V_O near the interface of HfO$_{2}$/SiO$_{2}$ on Si$_{0.75}$Ge$_{0.25}$(001) pseudomorphically strained to Si (1.3 Å from the upper (001) face of Si$_{0.75}$Ge$_{0.25}$, interface 1, into amorphous SiO$_{2}$, 2 Si bonded) was studied in DFT (r2SCAN) (remark: one site in one model; one charge is only metastable; not converged with the cell's size; the same calculation in HSE06 missed its lab check), where its transition level above valence band of Si0.75Ge0.25 (+2/+1) equals -0.09 eV, its transition level above valence band of Si0.75Ge0.25 (+2/0) equals -0.75 eV and its transition level above valence band of Si0.75Ge0.25 (+1/0) equals -1.42 eV.
Within HISS, a Si vacancy near the interface of nitrided SiO2 on Si0.75Ge0.25(110) strained to Si (Si$_{0.75}$Ge$_{0.25}$ side of interface 1, d = 2.7 Å, NN = 2 Ge + 2 Si) (remark: one site in one model; one charge is only metastable; the same calculation in HSE06 missed its lab check) is found to have a transition level above valence band of Si0.75Ge0.25 (-1/-2) of 1.22 eV.